First-principles data

compound	space group	system	functional	remark	lower bound on the electron–phonon coupling strength (Huang–Rhys S) for hole capture at defect charge 0
Sr3GeO5	P4/ncc	interstitial Sr	r2SCAN with HSE06 band edges	further charges may be stable	26.8